BaAgSb in P63/mmc; r2SCAN with spin–orbit coupling (remark: The undoped crystal's own electrons and holes change the coefficient by 10 μV/K or more up to 10¹⁸ per cm³ at 300 K, up to 10¹⁹ at 600 K and up to 10¹⁹ at 900 K, and the second set's often at heavier doping and lower temperature too. Those values hang on the gap, and on giving electrons and holes the same relaxation time. r2SCAN usually makes a gap too narrow. HSE06 gives these bands a gap of 0.33 eV); undoped Seebeck coefficient (300 K) 68 μV/K; undoped Seebeck coefficient (600 K) 16 μV/K; undoped Seebeck coefficient (900 K) 15 μV/K
ZnGa2Te3S in #1; r2SCAN with spin–orbit coupling; undoped Seebeck coefficient (best conducting, 900 K) -278 μV/K; undoped Seebeck coefficient (second, 900 K) -325 μV/K; undoped Seebeck coefficient (third, 900 K) -538 μV/K